{"formula": "Zn3Ir3Mg2(0 1 0) surface", "sg": "#38", "case": "5.9 Å thick film", "xc": "DFT (LDA)", "remark": "doubtful: it includes the strain energy of another functional's geometry", "surface energy γ [J/m²]": 2.2}
{"formula": "PtLa2As2(10-10) surface", "sg": "#194", "case": "15.0 Å thick film", "xc": "r²SCAN+D3(BJ)-ATM+SOC", "DOS within ~0.2 eV of EF [states/eV per atom]": 0.215}
{"formula": "CaTaIr", "sg": "P4/nmm", "xc": "PET-MAD-S 1.6 (machine-learned potential)", "ΔEf [eV atom⁻¹]": -0.5}
{"formula": "AlGa2In3Sb6", "sg": "#115", "case": "B atom occupying a Ga lattice site (B(Ga)), site fraction 1/4", "xc": "DFT (LDA)", "theoretical E_LUMO − E_HOMO [eV]": 0.000}
{"formula": "Sn3InLa3(1 0 0) surface", "sg": "#12", "case": "11.4 Å thick film", "xc": "r²SCAN+D3(BJ)", "DOS within ~0.2 eV of EF [states/eV per atom]": 0.741}
{"formula": "CrTa3Se8", "sg": "#187", "case": "neutral interstitial He atom (He(i)), simulation box of 36 atoms", "xc": "DFT-HSE06", "remark": "not the ground state", "total spin magnetic moment of the cell [μB]": 9.154, "largest on-site spin moment [μB]": 2.969}
{"formula": "Sn2BaO3", "sg": "#52", "case": "neutral Sn vacancy (V(Sn)), simulation box of 24 atoms", "xc": "DFT-HSE06", "remark": "doubtful", "theoretical largest eigenvalue gap in the neighborhood of the Fermi level [eV]": 0.587, "total spin magnetic moment of the cell [μB]": 0.500, "largest on-site spin moment [μB]": 0.058}
{"formula": "Ra2AsI", "sg": "#166", "case": "neutral I interstitial (I(i)), simulation box of 28 atoms", "xc": "DFT-HSE06", "remark": "doubtful: differences from other cells or methods may come from unequal k-meshes, smearings or other settings", "largest on-site spin moment [μB]": 0.624}
{"formula": "GaNiPtRh(1 1 0) surface", "sg": "#216", "case": "8.4 Å thick film", "xc": "DFT-HSE06", "theoretical band gap Eg [eV]": 0.0}
{"formula": "BaPtGa2", "sg": "R-3m", "case": "(11-20) surface, 8.6 Å film", "xc": "r²SCAN+SOC", "DOS within ~0.2 eV of EF [states/eV per atom]": 0.772}
{"formula": "sodium hexafluorotitanate", "sg": "#162", "xc": "PET-MAD-S 1.6 (machine-learned potential)", "ΔEf [eV atom⁻¹]": -3.5}
{"formula": "Hg3ZnCd2S5Te", "sg": "#1", "xc": "PET-OMat-S (machine-learned potential)", "K0 [GPa]": 50}
{"formula": "weberite-type CrNiNa2F7", "xc": "optPBE-vdW", "remark": "not the ground state", "largest on-site spin moment [μB]": 2.830}
{"formula": "GeSi11", "sg": "#21", "xc": "LAK", "theoretical largest eigenvalue gap in the neighborhood of the Fermi level [eV]": 1.144, "theoretical E_LUMO − E_HOMO [eV]": 1.144}
{"formula": "Hg2MgTe3(0 1 0) surface", "sg": "#9", "case": "20.6 Å thick film", "xc": "DFT-HSE06", "conduction band minimum below the vacuum level [eV]": 4.2}
{"formula": "Al3Ga5Te3Se5", "sg": "#156", "case": "Bi atom occupying a Se lattice site (Bi(Se)) (site 5 of 5), site fraction 1/15", "xc": "PET-OMAD-S+D3(BJ) (machine-learned potential)", "ΔE_sub [eV]": 1.6}
{"formula": "SnMg4Sb(1 0 1) surface", "sg": "#123", "case": "3.9 Å thick film", "xc": "PET-OMat-S (machine-learned potential)", "surface energy γ [J/m²]": 0.4}
{"formula": "SrZn3Ga", "sg": "I4mm", "xc": "DFT-HSE06", "DOS within ~0.4 eV of EF [states/eV per atom]": 0.373}
{"formula": "SrNiF6", "sg": "R-3m", "case": "(11-20) surface, 3.6 Å film", "xc": "DFT-r2SCAN", "ionization potential (IP) [eV]": 9.1}
{"formula": "Hg2As3Br(1 1 0) surface", "sg": "#15", "case": "12.1 Å thick film", "xc": "r²SCAN+D3(BJ)", "conduction band minimum below the vacuum level [eV]": 4.5}
{"formula": "magnesium telluride", "sg": "#59", "xc": "DFT-r2SCAN", "ΔEf [eV atom⁻¹]": -1.0, "experimental value": "MgTe (wurtzite, P63mc): formation enthalpy = -209.2 kJ/mol (298 K)"}
{"formula": "HfNi6Ge4", "sg": "#187", "xc": "DFT-PBEsol", "DOS within ~0.4 eV of EF [states/eV per atom]": 0.504}
{"formula": "Hf2CN(1 0 0) surface", "sg": "#129", "case": "6.4 Å thick film", "xc": "DFT-r2SCAN", "DOS within ~0.2 eV of EF [states/eV per atom]": 0.491}
{"formula": "Ba3SrZr2S4Te4", "sg": "Amm2", "xc": "DFT-HSE06", "mean atomic volume [Å3/atom]": 31}
{"formula": "CSi3", "sg": "#115", "xc": "DFT-PBEsol", "mean atomic volume [Å3/atom]": 15}
{"formula": "SnPd2", "sg": "#189", "xc": "DFT-r2SCAN", "ΔEf [eV atom⁻¹]": -0.5}
{"formula": "Rb2PoBr6", "sg": "#87", "xc": "DFT-HSE06", "theoretical largest eigenvalue gap in the neighborhood of the Fermi level [eV]": 3.557, "theoretical E_LUMO − E_HOMO [eV]": 3.557}
{"formula": "Cu2Ag7", "sg": "#12", "case": "neutral interstitial B atom (B(i)), 36-atom host supercell, Cu-rich regime", "xc": "vdW-DF2", "remark": "doubtful: it includes the strain energy of another functional's geometry", "defect formation energy [eV]": 2.7}
{"formula": "IrPdCo2Si2", "sg": "P4mm", "xc": "DFT-PBEsol", "DOS within ~0.4 eV of EF [states/eV per atom]": 1.014, "spin polarisation near the Fermi level [%]": -18.96, "shear modulus (VRH average) [GPa]": 80.49, "Hill-averaged Young's modulus [GPa]": 217.4, "elastic constant C11 [GPa]": 313.6, "elastic constant C12 [GPa]": 194.4}
{"formula": "CuRh9Mn2", "sg": "#123", "case": "neutral Cu-on-Mn antisite (Cu(Mn)), simulation box of 48 atoms", "xc": "r²SCAN+rVV10", "DOS within ~0.4 eV of EF [states/eV per atom]": 1.262, "spin polarisation near the Fermi level [%]": 31.10, "total spin magnetic moment of the cell [μB]": 22.18, "largest on-site spin moment [μB]": 3.827}
{"formula": "CrSc6Te2", "sg": "#189", "xc": "DFT-r2SCAN", "DOS within ~0.4 eV of EF [states/eV per atom]": 0.727}
{"formula": "CuTiSb", "sg": "#139", "case": "neutral Ti vacancy (V(Ti)), simulation box of 30 atoms", "xc": "DFT (LDA)", "DOS within ~0.4 eV of EF [states/eV per atom]": 0.557}